| formula | symmetry | system | functional | result |
|---|---|---|---|---|
| ZrTi2CdIn2 | I4/mmm, no. 139 | keeping the ZrTi2ZnIn2 lattice | r2SCAN+SOC | density of states within about 0.4 eV of the Fermi energy 0.786 states/eV per atom |
| Na3MnH6 | R-3 | -3.6% biaxial strain in the (11-20) plane, other dimensions held | TASK | magnetization M 0.39 μ_B/atom |